Calculated properties

Formula & Symmetry & Case & Theory & Remark & Substitution energy [eV] \\
\hline
4H-SnS$_2$ & P6$_3$mc & bismuth incorporated on the sulfur sublattice (site 2 of 2), 1-in-16 replacement & r2SCAN+D3(BJ)-ATM & - & 2.28 \\
Rh$_3$Ir$_3$Sc$_2$B$_4$ & P2/m & platinum incorporated on the iridium sublattice (site 1 of 2), 1-in-6 replacement & HSE06 & - & 0.48 \\
La$_2$SrS$_2$F$_4$ & I4/mmm & barium incorporated on the lanthanum sublattice, 1-in-10 replacement & r²SCAN & - & 2.78 \\
ZnIrTaMg & F-43m & copper incorporated on the iridium sublattice, 1-in-8 replacement & vdW-DF2 & doubtful: it includes the strain energy of another functional's geometry & 2.20 \\
ilmenite-type TiNiO$_3$ & - & gallium incorporated on the titanium sublattice, 1-in-8 replacement & r2SCAN+rVV10 & not the ground state; doubtful: it includes the strain energy of another functional's geometry & 5.37 \\
SiTe & P-3m1 & iodine incorporated on the tellurium sublattice (site 3 of 3), 1-in-24 replacement & r²SCAN & doubtful: it includes the strain energy of another functional's geometry & 0.56 \\
Ba$_3$SiCl$_2$ & Immm & sulfur incorporated on the chlorine sublattice, 1-in-10 replacement & PET-MAD-S 1.6 (machine-learned potential) & - & 0.03 \\
γ-Ti3O5 & C2/c & Be substituting for O (site 1 of 3), 1 in 20 & BEEF-vdW & doubtful: it includes the strain energy of another functional's geometry & 5.92 \\
GeSiN$_2$O & Pmm2 & phosphorus incorporated on the nitrogen sublattice (next to 1 Ge and 2 Si), 1-in-16 replacement & r²SCAN & doubtful: the cell isn't fully relaxed & 2.61 \\
K$_2$Te$_5$ & C2/m & arsenic incorporated on the tellurium sublattice (4-fold site), 1-in-20 replacement & MS0 & doubtful: it includes the strain energy of another functional's geometry & 1.03 \\
Ca2N & R-3m & C substituting for N, 1 in 16 & SCAN+rVV10 & doubtful: it includes the strain energy of another functional's geometry & 3.74 \\
ZnNb$_4$Si & P4/mcc & germanium incorporated on the silicon sublattice, 1-in-4 replacement & HSE06 & - & 0.63 \\
alpha-MoNiO$_4$ & - & beryllium incorporated on the nickel sublattice (site 1 of 2), 1-in-4 replacement & PBEsol & - & -3.31 \\
Ti4O7 & P-1 & Nb substituting for Ti (site 4 of 4), 1 in 16 & r²SCAN & - & 1.93 \\
TaNbW2C3 & R3m & B substituting for C (site 3 of 3), 1 in 12 & HSE06 & - & -0.38 \\
tetragonal perovskite TiPbO$_3$ & - & rhenium incorporated on the lead sublattice, 1-in-8 replacement & HSE06 & doubtful: it includes the strain energy of another functional's geometry & 3.54 \\